Calculated properties

Crystal & Space group & Theory & Remark & Result \\
\hline
Sn in Ag at 550 K & - & DFT-r2SCAN & - & grain boundary segregation free energy -0.148 eV; strongest segregation energy -0.277 eV; solute misfit volume 5.85 Å^3 \\
Pb2Sc4O & I4/mmm & r2SCAN+rVV10 & - & work of adhesion to Al(111) (r2SCAN+rVV10) 1.61 J m-2; γ_int with Al(111) (r²SCAN+rVV10) 0.38 J m-2; ratio of work of adhesion to work of cohesion for the interface with Al(111) (DFT, r2SCAN+rVV10) 0.734 \\
MgZrGa2 & P4/mmm & DFT-r2SCAN & - & V/N 17.8 Å^3/atom \\
Cmcm ZrSi2(021) on F-43m InP(110), fit 2 & - & r2SCAN+rVV10 with HSE06 band edges & this method failed a lab check: a barrier's change between two metals on one substrate & E_c − E_F at the interface -0.0534 eV; E_F − E_v at the interface 1.44 eV \\
Fm-3m Pt(100) on P4/nmm AcOBr(001) & - & r2SCAN+rVV10 & this method failed a lab check: work of separation & work per unit area to separate the interface into two free surfaces 0.689 J m-2 \\
Mg(10-10)/Ag2BaSnSe4(001), coincidence cell 4 & - & r2SCAN+rVV10 with HSE06 band edges & this method failed a lab check: a barrier's change between two metals on one substrate & E_c − E_F at the interface 0.523 eV; E_F − E_v at the interface 0.350 eV \\
hexagonal MoS2(0001) grown on Bi2MoO6(100) & - & r2SCAN+rVV10 & - & work per unit area to separate the interface into two free surfaces 0.341 J m-2; shortest interfacial contact distance 2.92 Å; interfacial dipole energy -0.325 eV \\
VTa3C4 & Pm-3m & DFT-PBEsol & - & E_form -0.60 eV atom⁻¹ \\